DFT results

When an O atom (bonded to 1 In and 3 Zn; to 3 Zn without the defect; 3.25 Å from the defect) at interstitial H (charge -1; as a hydroxyl; nearest metals Zn at 2.5 Å, Ga at 2.5 Å, In at 2.6 Å, In at 2.7 Å and Zn at 3.0 Å) in a-InGaZnO₄ (low density, 5.24 g/cc) is calculated with LAK on r2SCAN geometries (remark: such values missed their lab check; a learned potential made the glass; metals trap two of the electrons, and in HSE06 such forms are almost never as stable as charge +1; includes a lasting rearrangement of the glass), the ¹⁷O NMR quadrupolar coupling parameter C_Q is 2.57 MHz.